Relaxed structures from a DFT study of Na on Al's site in Al8SbAs7 (F-43m)

They can include metastable forms and reference structures, such as a clean host or a free molecule. Learned potentials proposed many of the starting structures, and made any amorphous part.

A periodic cell (Al31As28NaSb4, net moment 2 μB), relaxed in HSE06:
64
Lattice="0 11.485 0 -11.485 0 0 0 0 11.485" pbc="T T T"
As -5.746 0.03 0.012
As -2.851 2.841 0.032
As -11.46 5.74 0.006
As -8.65 8.635 0.038
Al -4.294 1.424 1.441
Al -1.425 4.319 1.429
Al -10.068 7.188 1.442
Al -7.165 10.058 1.432
Al -9.983 1.5 1.481
Al -7.224 4.26 1.471
Al -4.241 7.242 1.486
Al -1.481 10.002 1.488
As -5.742 2.861 2.841
As -8.623 5.742 2.84
As -8.607 0.001 2.86
As -2.859 0.019 2.851
As -11.481 2.877 2.858
As -2.847 5.76 2.861
As -11.468 8.624 2.855
As -5.722 8.636 2.861
Al -7.228 1.491 4.242
Al -9.991 4.255 4.241
Al -4.174 9.985 4.249
Al -1.419 1.426 4.292
Al -4.274 4.287 4.256
Al -7.192 7.207 4.256
Al -1.5 7.304 4.253
Al -10.057 10.062 4.293
As -5.938 5.54 5.536
As -11.473 0.01 5.724
Sb -5.715 -0.001 5.71
As -8.642 2.841 5.728
As -2.861 2.865 5.719
Sb -11.484 5.764 5.711
As -8.617 8.619 5.72
As -2.849 8.634 5.716
Al -1.442 10.041 7.091
Al -10.068 1.422 7.15
Al -4.247 1.492 7.222
Al -1.446 4.222 7.195
Al -7.221 4.259 7.168
Al -9.994 7.236 7.222
Al -7.273 10.051 7.189
Na -4.457 7.101 7.291
As -8.634 0.038 8.616
As -11.452 2.857 8.613
As -5.741 2.871 8.602
As -8.613 5.741 8.6
As -0.001 8.632 8.582
As -2.85 11.484 8.582
As -2.685 5.56 8.785
As -5.966 8.845 8.835
Al -7.168 1.443 10.044
Al -1.492 1.494 9.975
Al -4.241 4.197 10.027
Al -10.045 4.316 10.043
Al -7.3 7.233 10.043
Al -9.994 9.991 9.974
Al -1.386 7.199 10.064
Al -4.274 10.112 10.08
Sb -11.477 0.008 11.47
As -8.605 2.88 11.467
Sb -5.727 5.753 11.465
As -2.859 8.622 11.47

A periodic cell (Al31As28NaSb4, charge -1, net moment 1 μB), relaxed in DD-RSH-CAM:
64
Lattice="0 11.485 0 -11.485 0 0 0 0 11.485" pbc="T T T"
As -5.743 0.038 0.022
As -2.858 2.836 0.035
As -11.445 5.741 0.023
As -8.648 8.626 0.035
Al -4.307 1.43 1.45
Al -1.434 4.322 1.431
Al -10.053 7.176 1.45
Al -7.161 10.05 1.431
Al -9.987 1.497 1.477
Al -7.232 4.252 1.472
Al -4.244 7.24 1.491
Al -1.489 9.994 1.488
As -5.741 2.864 2.841
As -8.62 5.743 2.841
As -2.867 0.016 2.851
As -0.004 2.872 2.857
As -2.868 5.743 2.872
As -11.467 8.617 2.851
As -5.741 8.615 2.872
As -8.611 11.48 2.857
Al -7.234 1.495 4.235
Al -9.989 4.25 4.235
Al -1.505 7.291 4.242
Al -4.192 9.979 4.241
Al -1.433 1.43 4.298
Al -4.364 4.321 4.293
Al -7.163 7.119 4.292
Al -10.054 10.051 4.298
As -11.466 0.018 5.725
As -8.632 2.852 5.731
As -2.882 2.877 5.707
As -5.797 5.688 5.669
Sb -0.002 5.758 5.711
As -8.608 8.601 5.707
As -2.822 8.662 5.694
Sb -5.725 11.483 5.71
Al -10.053 1.431 7.145
Al -7.171 4.312 7.092
Al -1.433 10.05 7.095
Al -4.248 1.495 7.222
Al -1.465 4.224 7.197
Al -9.99 7.235 7.222
Al -7.262 10.02 7.193
Na -4.33 7.159 7.36
As -8.627 0.03 8.607
As -11.453 2.856 8.606
As -5.748 2.884 8.586
As -8.601 5.734 8.585
As -0.007 8.623 8.588
As -2.86 11.478 8.587
As -2.669 5.556 8.806
As -5.934 8.821 8.812
Al -7.159 1.443 10.034
Al -1.499 1.495 9.97
Al -4.237 4.197 10.018
Al -10.042 4.324 10.034
Al -7.288 7.243 10.02
Al -9.99 9.985 9.969
Al -1.377 7.172 10.081
Al -4.308 10.107 10.082
Sb -11.482 0.002 11.466
As -8.609 2.875 11.457
Sb -5.733 5.75 11.463
As -2.865 8.618 11.465

A periodic cell (Al31As28NaSb4, charge -2), relaxed in DD-RSH-CAM:
64
Lattice="0 11.485 0 -11.485 0 0 0 0 11.485" pbc="T T T"
As -5.743 0.03 0.017
As -2.865 2.846 0.029
As -11.454 5.741 0.018
As -8.637 8.618 0.029
Al -4.308 1.431 1.43
Al -1.433 4.315 1.43
Al -10.053 7.177 1.431
Al -7.169 10.051 1.43
Al -9.986 1.498 1.489
Al -7.224 4.26 1.484
Al -4.246 7.238 1.489
Al -1.502 9.982 1.495
As -2.871 0.029 2.848
As -5.732 2.852 2.841
As -8.631 5.752 2.841
As -11.456 8.612 2.848
As -0.004 2.872 2.869
As -2.867 5.738 2.873
As -5.746 8.617 2.873
As -8.612 11.48 2.869
Al -7.231 1.496 4.247
Al -9.988 4.253 4.246
Al -1.487 7.281 4.236
Al -4.202 9.998 4.235
Al -1.437 1.432 4.313
Al -4.355 4.303 4.296
Al -7.181 7.129 4.296
Al -10.052 10.047 4.313
As -5.84 5.644 5.626
As -2.772 8.713 5.646
As -11.464 0.02 5.737
As -8.633 2.851 5.743
As -2.867 2.883 5.731
Sb -0.012 5.741 5.737
As -8.601 8.618 5.731
Sb -5.742 11.472 5.737
Al -7.175 4.309 7.116
Al -1.426 10.058 7.122
Al -10.052 1.431 7.165
Al -4.246 1.495 7.229
Al -9.989 7.237 7.229
Na -4.318 7.164 7.184
Al -1.474 4.229 7.28
Al -7.254 10.009 7.28
As -8.636 0.039 8.611
As -11.444 2.847 8.611
As -5.739 2.889 8.604
As -8.596 5.744 8.605
As -0.011 8.614 8.607
As -2.87 11.473 8.608
As -2.754 5.647 8.709
As -5.836 8.728 8.708
Al -7.163 1.444 10.04
Al -1.498 1.494 9.98
Al -4.19 4.237 9.995
Al -10.041 4.32 10.04
Al -7.247 7.294 9.994
Al -9.99 9.986 9.98
Al -1.416 7.125 10.06
Al -4.36 10.067 10.06
As -8.605 2.879 11.472
Sb -5.735 5.749 11.455
As -2.87 8.614 11.462
Sb -0.002 11.483 11.482

A periodic cell (Al31As28NaSb4, charge -1, net moment 1 μB), relaxed in DD-RSH-CAM with forces of up to 0.11 eV/Å left:
64
Lattice="0 11.485 0 -11.485 0 0 0 0 11.485" pbc="T T T"
As -5.737 0.026 0.013
As -8.598 2.886 0.003
As -2.857 2.854 0.034
As -11.458 5.748 0.013
As -8.63 8.627 0.034
Al -4.29 1.43 1.429
Al -1.418 4.316 1.43
Al -10.054 7.195 1.429
Al -7.168 10.066 1.43
Al -9.98 1.504 1.497
Al -7.213 4.271 1.487
Al -4.241 7.243 1.484
Al -1.497 9.988 1.491
As -2.857 0.036 2.85
As -11.449 8.627 2.85
As -8.603 0.007 2.875
As -11.478 2.881 2.875
As -5.729 2.861 2.851
As -8.623 5.755 2.851
As -2.839 5.762 2.864
As -5.722 8.645 2.864
Al -1.473 7.303 4.242
Al -4.181 10.012 4.242
Al -1.419 1.432 4.311
Al -7.222 1.498 4.258
Al -9.987 4.263 4.259
Al -4.247 4.275 4.264
Al -7.209 7.237 4.264
Al -10.052 10.065 4.311
As -5.997 5.487 5.485
As -11.464 0.02 5.742
As -8.634 2.85 5.747
As -2.841 2.875 5.75
Sb -0.013 5.749 5.743
As -2.791 8.694 5.663
Sb -5.735 11.472 5.743
As -8.609 8.643 5.75
Na -4.397 7.087 7.094
Al -1.431 10.053 7.123
Al -10.058 1.427 7.18
Al -4.242 1.494 7.236
Al -7.225 4.26 7.217
Al -9.991 7.241 7.235
Al -1.46 4.233 7.292
Al -7.251 10.025 7.292
As -8.634 0.045 8.624
As -11.439 2.85 8.624
As -5.728 2.877 8.63
As -8.607 5.757 8.63
As -0.009 8.62 8.606
As -2.864 11.475 8.606
As -2.777 5.656 8.688
As -5.829 8.707 8.688
Al -1.498 1.497 9.983
Al -4.184 4.24 10.005
Al -1.425 7.143 10.046
Al -7.244 7.3 10.006
Al -9.987 9.987 9.983
Al -4.341 10.059 10.047
Al -7.17 1.442 10.058
Al -10.043 4.315 10.058
Sb -11.48 0.005 11.482
Sb -5.729 5.755 11.454
As -2.866 8.618 11.461

A periodic cell (Al31As28NaSb4, net moment 2 μB), relaxed in DD-RSH-CAM:
64
Lattice="0 11.485 0 -11.485 0 0 0 0 11.485" pbc="T T T"
As -5.746 0.03 0.012
As -2.851 2.841 0.032
As -11.46 5.74 0.005
As -8.65 8.635 0.038
Al -4.294 1.424 1.441
Al -1.425 4.319 1.428
Al -10.069 7.188 1.442
Al -7.165 10.058 1.432
Al -9.983 1.5 1.481
Al -7.224 4.26 1.471
Al -4.241 7.242 1.486
Al -1.482 10.001 1.489
As -5.741 2.862 2.841
As -8.622 5.744 2.84
As -8.607 0.001 2.86
As -2.859 0.019 2.852
As -11.482 2.877 2.858
As -2.847 5.76 2.861
As -11.469 8.623 2.856
As -5.721 8.637 2.861
Al -7.228 1.492 4.242
Al -9.99 4.255 4.24
Al -4.174 9.983 4.25
Al -1.419 1.426 4.292
Al -4.273 4.288 4.258
Al -7.191 7.207 4.257
Al -1.502 7.304 4.253
Al -10.057 10.062 4.293
As -5.935 5.543 5.538
As -11.474 0.009 5.724
Sb -5.715 -0.001 5.709
As -8.642 2.842 5.729
As -2.861 2.865 5.718
Sb -11.483 5.765 5.71
As -8.617 8.619 5.719
As -2.854 8.629 5.721
Al -10.069 1.422 7.15
Al -1.443 10.039 7.092
Al -4.246 1.492 7.223
Al -1.446 4.223 7.194
Al -7.22 4.261 7.168
Al -9.993 7.236 7.222
Al -7.272 10.05 7.189
Na -4.46 7.098 7.294
As -8.633 0.038 8.615
As -11.452 2.858 8.613
As -5.741 2.871 8.601
As -8.613 5.741 8.6
As -0.002 8.632 8.582
As -2.85 11.483 8.582
As -2.687 5.563 8.782
As -5.963 8.842 8.832
Al -7.168 1.442 10.044
Al -1.493 1.495 9.973
Al -4.241 4.197 10.026
Al -10.045 4.316 10.043
Al -7.299 7.233 10.041
Al -9.993 9.99 9.973
Al -1.386 7.2 10.063
Al -4.274 10.111 10.078
Sb -11.477 0.008 11.469
As -8.605 2.88 11.467
Sb -5.727 5.753 11.465
As -2.859 8.622 11.47

A periodic cell (Al31As28NaSb4, net moment 2 μB), relaxed in HSE06:
64
Lattice="0 11.485 0 -11.485 0 0 0 0 11.485" pbc="T T T"
Sb -11.484 0.001 0.015
As -5.744 0.012 0.019
As -8.606 2.878 0.009
As -2.873 2.867 0.026
As -11.472 5.74 0.019
As -8.618 8.611 0.025
Al -4.303 1.431 1.42
Al -1.425 4.301 1.432
Al -10.053 7.181 1.42
Al -7.184 10.06 1.431
Al -9.988 1.497 1.5
Al -7.219 4.266 1.484
Al -4.251 7.232 1.474
Al -1.503 9.981 1.481
As -2.846 0.037 2.848
As -11.447 8.638 2.848
As -8.61 0 2.88
As -5.745 2.846 2.853
As 0.001 2.875 2.88
As -8.639 5.739 2.853
As -2.875 5.734 2.865
As -5.75 8.609 2.864
Al -1.405 7.18 4.183
Al -4.305 10.078 4.183
Al -1.427 1.443 4.325
Al -7.232 1.485 4.267
Al -4.272 4.246 4.276
Al -9.999 4.252 4.268
Al -7.239 7.212 4.277
Al -10.041 10.057 4.325
As -2.55 8.934 5.445
As -6.004 5.48 5.503
As -11.462 0.022 5.74
As -8.638 2.846 5.753
As -2.849 2.874 5.766
Sb -0.006 5.721 5.78
As -8.611 8.635 5.766
Sb -5.763 11.478 5.78
Na -4.28 7.204 6.911
Al -10.056 1.429 7.196
Al -4.246 1.492 7.242
Al -7.232 4.253 7.233
Al -9.992 7.238 7.243
Al -1.474 4.228 7.317
Al -7.257 10.01 7.317
Al -1.358 10.127 7.259
As -8.64 0.037 8.638
As -11.448 2.844 8.638
As -5.729 2.87 8.636
As -2.816 5.694 8.646
As -8.614 5.755 8.637
As -0.001 8.6 8.647
As -5.791 8.668 8.646
As -2.885 11.484 8.647
Al -1.492 1.497 10.016
Al -4.198 4.264 9.993
Al -7.22 7.286 9.994
Al -9.988 9.992 10.015
Al -7.173 1.438 10.069
Al -10.047 4.311 10.069
Al -1.448 7.12 10.057
Al -4.365 10.035 10.057
Sb -5.736 5.747 11.466
As -2.875 8.609 11.468

A periodic cell (Al31As28NaSb4, net moment 2 μB), relaxed in DD-RSH-CAM:
64
Lattice="0 11.485 0 -11.485 0 0 0 0 11.485" pbc="T T T"
As -5.744 0.011 0.018
Sb 0.001 0 0.016
As -8.606 2.879 0.009
As -2.874 2.868 0.025
As -11.473 5.741 0.018
As -8.617 8.61 0.025
Al -4.303 1.43 1.42
Al -1.425 4.301 1.432
Al -10.054 7.181 1.42
Al -7.184 10.059 1.431
Al -9.987 1.497 1.5
Al -7.219 4.265 1.486
Al -4.251 7.232 1.475
Al -1.504 9.98 1.483
As -2.846 0.037 2.848
As -11.447 8.638 2.848
As -8.609 0 2.88
As -5.744 2.846 2.853
As 0.001 2.875 2.88
As -8.639 5.74 2.853
As -2.875 5.734 2.865
As -5.75 8.608 2.864
Al -1.407 7.18 4.184
Al -4.306 10.076 4.184
Al -1.427 1.443 4.326
Al -7.232 1.486 4.267
Al -4.273 4.248 4.279
Al -9.998 4.252 4.268
Al -7.237 7.211 4.279
Al -10.041 10.057 4.326
As -2.55 8.934 5.446
As -5.999 5.486 5.509
As -11.462 0.022 5.74
As -8.637 2.847 5.754
As -2.849 2.874 5.766
Sb -0.006 5.721 5.781
As -8.611 8.635 5.766
Sb -5.763 11.477 5.781
Na -4.274 7.211 6.902
Al -10.056 1.429 7.195
Al -4.245 1.492 7.242
Al -7.229 4.255 7.233
Al -9.992 7.239 7.243
Al -1.475 4.227 7.318
Al -7.258 10.009 7.318
Al -1.359 10.126 7.259
As -8.641 0.036 8.638
As -11.448 2.844 8.639
As -5.73 2.869 8.636
As -2.82 5.697 8.641
As -8.615 5.754 8.637
As -0.002 8.6 8.647
As -5.788 8.663 8.642
As -2.885 11.483 8.647
Al -1.493 1.497 10.017
Al -4.198 4.264 9.991
Al -7.22 7.285 9.992
Al -9.987 9.991 10.016
Al -7.173 1.437 10.069
Al -10.047 4.311 10.069
Al -1.45 7.121 10.056
Al -4.364 10.034 10.056
Sb -5.736 5.747 11.465
As -2.875 8.609 11.468
